According to hybrid DFT (HSE06), a complex of a substitutional vanadium impurity at the silicon site and a substitutional beryllium impurity at the silicon site in 4H-SiC (P6$_3$mc) (4H polytype, charge 0, spin 1/2, on the hexagonal site of Si and the quasi-cubic site of Si, about C1 symmetry, nucleus: Be with 3 C at 1.81 to 1.89 Å, part of the defect, 2.26 Å from the atom with the most spin) has a smallest-magnitude principal ⁹Be hyperfine value of 0.94 MHz, an intermediate-magnitude principal ⁹Be hyperfine value of 5.53 MHz and a ⁹Be hyperfine eigenvalue with the largest magnitude of 5.90 MHz.